First-principles data

## HgTlCl, (100) film, about 9 Å thick (on the ordered crystal's own axes), with I for the outermost Cl
HSE06 results
calculated E_g (direct): 1.887 eV

## TaTiCo4Al10 in C2/m
LDA results
calculated E_g: 0.00 eV

## Cu₂CeLiP₂ in P3̄m1, (112̄0) facet, 5.9 Å slab
optPBE-vdW results
calculated E_g: 0.00 eV

## PtCo₂ in I4/mmm, Pt_{Co}[0], supercell of 27 atoms
PBEsol results
mean radial shift ⟨Δr⟩ of the defect's first neighbours (negative if inward): 0.051 Å
maximum host-atom displacement Δr_max: 0.124 Å

## NiFe₅ in C2/m, (010) facet, 3.6 Å slab
PBEsol+DMFT results
remark: not the ground state
largest paramagnetic-state d-shell local moment at long times: 2.385 μ_B
largest instantaneous d-shell magnetic moment: 2.680 μ_B

## SnHf₃N₂ in P6₃/mmc
HISS results
density of states N(E) averaged over approximately E_F ± 0.4 eV: 0.221 states/eV per atom

## ReW₂TaSe₈ in Pmm2
HSE06+D3(BJ) results
spin polarisation of the electronic states near the Fermi level: 18.63 %
maximum atom-resolved spin moment: 0.431 μ_B

## WTaS₃Se in Pm, Hᵢ[0], supercell of 24 atoms
optB88-vdW results
density of states N(E) averaged over approximately E_F ± 0.4 eV: 0.373 states/eV per atom

## Ag4Cu in C2/c, (001) surface, 4.6 Å film
r²SCAN+rVV10 results
work function: 4.62 eV

## SnFr₂I₄, (100) film, film thickness ~12 Å, plane indexed on the ordered lattice, Cl replacing the outermost I atoms
HISS results
calculated E_g: 2.38 eV

## 4H-SiC, As_{Si} (site 2 of 2), substituted fraction x = 1/16
GFN1-xTB (tight binding) results
calculated largest energy gap near the Fermi level: 2.360 eV
calculated HOMO-LUMO energy gap ΔE_HL: 0.000 eV
experiment: undoped SiC (4H, P63mc): band gap 3.2 eV (300 K)

## InCu in P6₃/mmc, Cu_{In}[0], supercell of 24 atoms
PBEsol results
density of states N(E) averaged over approximately E_F ± 0.4 eV: 0.346 states/eV per atom

## AlInScY in F4̄3m, (110) facet, 10.0 Å slab
HSE06 results
work function: 3.47 eV

## SnCu₂Sc₂ in P4/mbm, (101) facet, 7.8 Å slab
r2SCAN results
average distance from each atom to its closest neighbor: 2.561 Å
film thickness measured between the outermost atomic centers: 6.955 Å
smallest interatomic separation: 2.397 Å

## Ag₂CuSn₃ in R3̄c
r²SCAN+SOC results
ΔH_f: 0.10 eV atom⁻¹

## Al₇Ni₃CoRh₃ in P1
r2SCAN results
density of states N(E) averaged over approximately E_F ± 0.4 eV: 0.486 states/eV per atom

## HfTe in P4/nmm, Mo_{Hf}, substituted fraction x = 1/16
PET-OMat-S (machine-learned potential) results
remark: doubtful: it includes the strain energy of another functional's geometry
ΔE_sub: 1.74 eV

## CuBi3O6 in P2/m
MACE-MPA-0+D3(BJ) (machine-learned potential) results
isotropic shear modulus μ (Hill approximation): 31.13 GPa
VRH-averaged elastic modulus E: 84.45 GPa
Poisson's ratio (Hill): 0.356
aggregate compressional wave velocity V_P: 3.961 km/s
isotropic aggregate V_S: 1.872 km/s
Θ_D (elastic): 256.0 K

## In4GaAs4Sb in Imm2, (010) surface, 8.6 Å film
PBEsol results
CBM depth below vacuum: 4.06 eV

## ordered Sc₀.₂₅In₀.₅Al₀.₂₅N in P2/m, S_{N} (next to 2 Al, 3 In and 1 Sc), substituted fraction x = 1/16
MS0 results
remark: doubtful: it includes the strain energy of another functional's geometry
ΔE_sub: 1.43 eV

## Ge9Si7 in Cm, Al substituting for Ge (site 8 of 9), 1 in 18
PET-OMAD-S (machine-learned potential) results
ΔE_sub: 0.33 eV

## PtNi₃ in P6₃/mmc
r²SCAN+rVV10 results
density of states N(E) averaged over approximately E_F ± 0.4 eV: 1.139 states/eV per atom
spin polarisation of the electronic states near the Fermi level: -72.73 %
maximum atom-resolved spin moment: 0.844 μ_B

## Fe₃O₄ in Amm2, Ca_{Fe} (site 1 of 2), substituted fraction x = 1/18
HSE06 results
remark: doubtful: the cells may differ in a second way, such as a distortion that only some of them made, so their differences needn't come from the stated change
density of states N(E) averaged over approximately E_F ± 0.4 eV: 0.022 states/eV per atom

## ordered InP₀.₂₅As₀.₇₅ in R3̄m, (112̄0) facet, 4.0 Å slab
LDA results
work function: 4.83 eV

## AlZn in P4/mmm
HSE06 results
density of states N(E) averaged over approximately E_F ± 0.4 eV: 0.291 states/eV per atom

## PdCaSeO₆ in P312, (112̄0) facet, 7.5 Å slab
HSE06 results
ionization potential (IP): 7.45 eV

## InCd₂CuS₄ in I4̄2m
HSE06 results
hole effective mass m_h* harmonically averaged over directions: 0.519 m_e

## monoclinic Sr₂SiO₄, Rb_{Sr} (8-fold site), substituted fraction x = 1/8
SCAN+rVV10 results
cell spin magnetic moment: 0.999 μ_B
maximum atom-resolved spin moment: 0.200 μ_B

## BeCdZn2S4 in Cm
PBEsol results
isotropic shear modulus μ (Hill approximation): 30.38 GPa
VRH-averaged elastic modulus E: 80.35 GPa
Poisson's ratio (Hill): 0.322

## AlRbPH in P6₃mc, Si_{P}, substituted fraction x = 1/18
r²SCAN+rVV10 results
cell spin magnetic moment: 1 μ_B
maximum atom-resolved spin moment: 0.335 μ_B

## IrIn2 in I4/mcm
mBEEF results
remark: doubtful: it includes the strain energy of another functional's geometry
ΔH_f: -0.17 eV atom⁻¹

## HgIn₆Te₄ in P1̄, (110) facet, 8.1 Å slab
HSE06 results
calculated E_g: 0.87 eV